Simulation summary

Crystal	Space group	Case	Theory	Average nearest-neighbour interatomic distance [angstrom]	Separation of the film's two opposite outermost atomic planes [angstrom]	Smallest interatomic separation [angstrom]
(001)-oriented NaCl-type LuS surface	-	d_slab = 5.3 Å	DFT-PBEsol	2.653	3.127	2.653
(100)-oriented TaNbAsP surface	Imm2, no. 44	d_slab = 5.0 Å	DFT (LDA)	2.461	3.601	2.338